Calculated properties

ordered CoSi0.25Ge0.75 (space group No. 8), (010) slab, t_film = 7.3 Å by r²SCAN (remark: doubtful: it includes the strain energy of another functional's geometry) → γ_surf 1.8 J/m2